Simulation summary

formula, space group, theory, magnetization M [μB/atom]
Ti2TaAlIr4Co8, Fmm2, mBEEF, 0.7